| Formula | Symmetry | System | Functional | Calculated band gap [eV] | experiment |
|---|---|---|---|---|---|
| CuNbO₃ | P2₁/c, no. 14 | (001) plane strained biaxially by -1% | evGW@r²SCAN | 1.5 | unstrained CuNbO3 (C2/m): band gap = 2.0 eV (approximate value) |
| BiAsTe₃ | C2/m, no. 12 | - | HSE06+D3(BJ) | 0.2 | - |
| NbWS₅ | P2₁/m, no. 11 | - | HSE06 | 0.0 | - |
| LiLuNiPb | F-43m | +1.5% biaxial strain in the (001) plane, other dimensions held | PBE0-1/3 | 0.9 | - |